Simulation summary

1. ordered Sn0.25Si0.25Ge0.5 (Pmc21, orthorhombic): mBEEF (remark: doubtful: it includes the strain energy of another functional's geometry) formation energy 0.08 eV/atom
2. Fe3Ir4Si (iron iridium silicide) (I4/mmm, tetragonal): r2SCAN (remark: not the ground state; doubtful: it relaxed to a cell whose proportions differ from the given one's by over 8%) cell volume per atom 13.4 Å3/atom
3. C10H4F2O2Se (Pnma, orthorhombic): SevenNet-l3i5+D3(BJ) (machine-learned potential) cell volume per atom 11.3 Å3/atom
4. ordered AlP0.5As0.5 (Pmn21, orthorhombic), +2.4% uniaxial strain along [010], other dimensions held: PBEsol harmonic mean of the directional hole effective masses 0.355 m0, E_strained − E_unstrained 5.198 meV per atom, tension-positive uniaxial stress 3.233 GPa
5. CuCo5 (Cmmm): PBEsol formation energy 0.08 eV/atom
6. HfZrMoS6 (hafnium zirconium molybdenum sulfide) (P-31c, trigonal): r2SCAN+D3(BJ) (remark: doubtful: the cells may be in different spin or electronic states, so their differences needn't come from the stated change) DOS near EF (about ±0.4 eV) 0.327 states/eV per atom, energy per atom referenced to the P312 atomic arrangement -45.16 meV per atom
7. TiRe3S4Se4 (P3m1, trigonal): optB88-vdW DOS near EF (about ±0.4 eV) 0.778 states/eV per atom
8. SrAuNiBiSb (P4/nmm): SG4 reflectivity R(λ = 589 nm) 45.69 %, absorption index k at 589 nm 2.489, optical constant n at 193 nm 1.204, absorption index k at 193 nm 1.919